When a neutral O interstitial (O_i) in lanthanum copper oxide (LaCuO3) (space group No. 74) (40-site supercell, all Δμ = 0 relative to the elemental phases) is calculated with GGA-PBEsol, the energy of formation is 4.00 eV.

We ran r²SCAN on the neutral Nb vacancy (V_Nb) (site 2 of 7) in Nb7TaAs2P6 (space group No. 8) (32-site supercell, all Δμ = 0 relative to the elemental phases) and found that its energy of formation is 4.44 eV.

When the neutral Te vacancy (V_Te) in LaSrTeSe (space group No. 160) (28-site supercell, all Δμ = 0 relative to the elemental phases) is calculated with HSE (remark: doubtful: it includes the strain energy of another functional's geometry), the energy of formation is 4.29 eV.

We ran MACE-MPA-0 (machine-learned potential) on a neutral N interstitial (N_i) in Ga7N2P3As2 (space group No. 1) (28-site supercell, all Δμ = 0 relative to the elemental phases) and found that its energy of formation is 1.13 eV.

We ran BEEF-vdW on a neutral O vacancy (next to 1 Fe and 1 Ta) in Ba3FeTa2O9 (space group P-3m1) (30-atom cell, from the pure elements) (remark: doubtful: it includes the strain energy of another functional's geometry) and found that its energy of formation is 5.82 eV.

We ran OFR2 on a neutral Ti-on-Hf antisite in HfTiInAl (space group P4mm) (32-atom cell, from the pure elements) (remark: doubtful: it includes the strain energy of another functional's geometry) and found that its energy of formation is 0.00 eV.

We ran r²SCAN on the neutral Si vacancy (V_Si) (5-fold site) in barium platinum silicide (BaPtSi3) (space group No. 107) (25-site supercell, all Δμ = 0 relative to the elemental phases) and found that its energy of formation is 0.92 eV.

When a neutral Zr interstitial (Zr_i) in zirconium tin sulfide (Zr4SnS8) (space group No. 166) (26-site supercell, all Δμ = 0 relative to the elemental phases) is calculated with DFT-LDA (remark: doubtful: it includes the strain energy of another functional's geometry), the energy of formation is -1.41 eV.

When a neutral Ag-on-Pd antisite in Pd3Au3Ag (space group P63/m) (28-atom cell, from the pure elements) is calculated with r²SCAN, the energy of formation is -0.17 eV.

When the neutral Se vacancy (V_Se) in cesium gallium selenide (CsGaSe2) (space group No. 15) (32-site supercell, all Δμ = 0 relative to the elemental phases) is calculated with r2SCAN+D3(BJ)-ATM (remark: doubtful: it includes the strain energy of another functional's geometry), the energy of formation is 2.49 eV.

When a neutral In vacancy in MgPd3In3 (space group R-3m) (28-atom cell, from the pure elements) is calculated with r²SCAN (remark: doubtful), the energy of formation is 1.52 eV.

When a neutral N interstitial defect (N_i) in scandium titanium phosphide (ScTiP) (space group No. 129) (48-site supercell, all Δμ = 0 relative to the elemental phases) is calculated with r2SCAN+D3(BJ), the energy of formation is -1.94 eV.

When a neutral F interstitial defect (F_i) in RbSbTe2 (space group No. 166) (28-site supercell, all Δμ = 0 relative to the elemental phases) is calculated with AM05 (remark: doubtful: it includes the strain energy of another functional's geometry), the energy of formation is -2.50 eV.

We ran DFT-LDA on a neutral As vacancy (next to 2 Al and 2 Ga) in GaAl5P4As2 (space group Cm) (36-atom cell, from the pure elements) (remark: doubtful: it includes the strain energy of another functional's geometry) and found that its energy of formation is 3.49 eV.

When a neutral Te interstitial (Te_i) in Pb7S3Se3Te (space group No. 1) (28-site supercell, all Δμ = 0 relative to the elemental phases) is calculated with r²SCAN, the energy of formation is 2.23 eV.

When a neutral Si-on-Au antisite (5-fold site) in YAu2Al4Si (space group P4/nmm) (32-atom cell, from the pure elements) is calculated with r2SCAN+SOC (remark: doubtful: it includes the strain energy of another functional's geometry), the energy of formation is 2.53 eV.

When the neutral Ga vacancy (V_Ga) in Al5Ga2BAs8 (space group No. 42) (32-site supercell, all Δμ = 0 relative to the elemental phases) is calculated with GGA-PBEsol (remark: doubtful), the energy of formation is 3.15 eV.

When a neutral Mo-on-Zr antisite (site 1 of 2) in Zr2TaMoC4 (space group P1) (32-atom cell, from the pure elements) is calculated with PET-OMat-S (machine-learned potential), the energy of formation is 2.08 eV.

We ran BLYP+D3 on the neutral H vacancy (V_H) in Sr4N2HBr (space group No. 166) (32-site supercell, all Δμ = 0 relative to the elemental phases) (remark: doubtful: it includes the strain energy of another functional's geometry) and found that its energy of formation is 1.92 eV.

We ran GGA-PBEsol on a neutral Al-on-Ga antisite (next to 4 As) in Ga2Al3PAs4 (space group Imm2) (30-atom cell, from the pure elements) and found that its energy of formation is -0.25 eV.

We ran GGA-PBEsol on neutral antisite Sc on the Ru sublattice (Sc_Ru) (site 2 of 3) in Sc4VRu5 intermetallic (space group No. 123) (40-site supercell, all Δμ = 0 relative to the elemental phases) and found that its energy of formation is 1.24 eV.

When the neutral Nb vacancy (V_Nb) in ruthenium niobium oxide (RuNbO4) (space group No. 166) (24-site supercell, all Δμ = 0 relative to the elemental phases) is calculated with PET-MAD-S 1.6 (machine-learned potential), the energy of formation is 6.01 eV.

We ran vdW-DF3-opt2 on the neutral Ta vacancy (V_Ta) (site 3 of 3) in Ta6Nb5 intermetallic (space group No. 12) (33-atom supercell, Ta-rich conditions) (remark: doubtful: it includes the strain energy of another functional's geometry) and found that its energy of formation is 3.14 eV.

We ran HSE on a neutral O interstitial defect (O_i) in ThRb2Cl2I4 (space group No. 12) (36-site supercell, all Δμ = 0 relative to the elemental phases) and found that its energy of formation is -0.82 eV.